Simulation summary

TASK run on oxygen vacancy with incorporated hydrogen near the interface between amorphous La2O3 and the amorphous SiO2 beneath it, z = 6.0 Å into amorphous SiO2, with z = 0 at interface 1 (remark: one site in one model; includes a wider rearrangement of the stack; the same calculation in HSE06 missed its lab check) finished: trap energy E_T − E_V for the +1/0 transition, with respect to the a-La2O3 valence band = 2.41 eV, trap energy E_T − E_V for the 0/-1 transition, with respect to the a-La2O3 valence band = 3.22 eV
HISS run on an O vacancy near the interface of amorphous La2O3 on amorphous HfO2, 0.5 Å into the amorphous HfO2 from interface 1, at a site bonded to 2 Hf + 2 La (remark: one site in one model; a lower structure may be missing; the same calculation in HSE06 missed its lab check) finished: trap energy E_T − E_V for the +2/+1 transition, with respect to the a-La2O3 valence band = 4.07 eV